Simulation summary

Q: What does HSE06 hybrid DFT give for PbOs2O6 (P4/mmm)?
A: The calculated lowest direct bandgap is 2.02 eV, the crystal density is 9.87 g cm⁻³ and the energy relative to the most stable decomposition products is 107 meV/atom.

Task: estimate the r2SCAN+U+rVV10 result for Co2HfSnO6 (R3).
Answer: calculated lowest direct bandgap 2.88 eV

Q: What does HSE06 hybrid DFT give for manganese orthogermanate (I-42d)?
A: The calculated lowest direct bandgap is 3.30 eV and the calculated SOC-corrected band gap is 3.21 eV.

Q: What does HSE06 hybrid DFT give for SrCu2S2 (I41/amd)?
A: The calculated lowest direct bandgap is 3.07 eV.